LuO6ScY2 (space group R3) | DFT (PBE) (remark: doubtful) | formation energy -3.58 eV per atom
BiS3Sb (space group C2/m) | PBE+D3(BJ) | formation energy -0.42 eV per atom
Hf8C5 (space group R-3m) | WC (remark: doubtful: it includes the strain energy of another functional's geometry) | formation energy -0.83 eV per atom
O2Ti (space group P6_222) | revPBE (remark: doubtful: it includes the strain energy of another functional's geometry) | formation energy -2.94 eV per atom [measured: O2Ti (rutile, P42/mnm): formation enthalpy = -944 kJ/mol (298 K)]
Ge2SbAuTe5 (space group P3m1) | DFT-LDA (remark: doubtful: it includes the strain energy of another functional's geometry) | formation energy -0.02 eV per atom
Cl4MgZn (space group C2/m), ultrathin sheet, 1 layer | PET-OMAD-S+D3(BJ) (machine-learned potential) | formation energy -1.54 eV per atom
MoN2Zr (space group P-6m2) | r2SCAN meta-GGA | formation energy -1.04 eV per atom
Br6Cl6K3RbSe2 (space group R3m) | PBE+D3(BJ) | formation energy -1.21 eV per atom
HfSe6TiZr (space group R3) | rev-vdW-DF2 (remark: doubtful: it includes the strain energy of another functional's geometry) | formation energy -1.30 eV per atom
CdSnTe2 (space group R-3m) | DFT-LDA | formation energy -0.25 eV per atom
PtS2SeSnTe, ultrathin sheet | DFT-LDA | formation energy -0.32 eV per atom
Mg3PSb (space group Cmme) | PBE+D3(BJ) | formation energy -0.34 eV per atom
epsilon-InSe (space group P-6m2) | PET-OMAD-S+D3(BJ) (machine-learned potential) | formation energy -0.43 eV per atom [measured: InSe (rhombohedral, R3m): formation enthalpy = -118 kJ/mol (298 K)]
H6LaO6Y (space group P-6) | SevenNet-0 (machine-learned potential) | formation energy -1.98 eV per atom
MoS4Ta (space group Pmmn) | DFT-LDA (remark: doubtful: it includes the strain energy of another functional's geometry) | formation energy -1.16 eV per atom
cubic ZnIn2S4 (space group Fd-3m) | MACE-MPA-0 (machine-learned potential) | formation energy -0.63 eV per atom